In0.5625Al0.4375As/AlAs0.5Sb0.5 on a (001) In0.5625Al0.4375As substrate was studied in HSE06 + spin-orbit coupling, where its CBM of the second layer relative to the first layer equals 0.480 eV, its VBM of the first layer relative to the second layer equals -0.200 eV, its computed Eg(first layer) equals 1.286 eV and its computed Eg(second layer) equals 1.566 eV.

Within a dielectric-dependent hybrid + spin-orbit coupling, Ba0.5Pb0.5HfO3/LaScO3 on a (001) LaScO3 substrate (remark: this method failed a lab check: barrier for electrons) is found to have a CBM of the second layer relative to the first layer of 1.678 eV.